DFT results

Σ3 (11-1)_1/(-1-15)_2 ATGB (rotation axis [1-10]) in diamond-cubic Si / hybrid DFT (HSE06) (remark: from thin grains and few k-points, so it can be tenths of an eV off; a lower structure may exist) / calculated Eg: 1.46 eV / position of the highest occupied level relative to the bulk valence band edge: -0.14 eV / lowest unoccupied level minus the bulk CBM: 0.19 eV
Mo(110), with half a layer of O in threefold hollows (2×1), C atom (bonded to H and 2 C; one of 2 alike) of intact adsorbed (benzene)(1,3-cyclohexadiene)ruthenium, coverage 0.89 per nm² / PBEsol ΔSCF on r2SCAN+rVV10 geometries (remark: its lab check passed, but had no case like this; partly dissociated, with a bond stretched by over 18%; at best metastable, as a reacted form is lower) / binding energy Eb of the carbon 1s level with respect to the Fermi energy after calibration to one experimental line: 283.89 eV
reaction TiBr4(g) + 4 SiH2Cl2(g) → TiSi2(s) + 2 SiBr2(g) + 8 HCl(g) / ωB97M(2) with measured sublimation enthalpies and rev-vdW-DF2's formation energy of the solid (remark: the same calculation in ωB97M-V missed its lab check) / reaction enthalpy at 298 K: 8.49 eV
clean GaN(10-10) surface, etch step NF3(g) → 3 F (each on 1 Ga) + N (on 1 N), which frees N2 (NF3 breaking its N-F bond), in-plane cell area of 0.99 nm² / HSE06-D3(BJ)//r2SCAN+rVV10 / calculated energy gap Eg of the thin slab with its surface states prior to the reaction: 2.82 eV / energy of the highest occupied state of the initial slab, referenced to vacuum: -6.32 eV / vacuum-aligned LUMO level of the starting slab: -3.50 eV / calculated gap between the highest occupied and lowest unoccupied levels of the thin slab at the TS, including surface states: 1.55 eV / calculated energy gap Eg of the thin slab with its surface states after reaction, before product desorption: 2.58 eV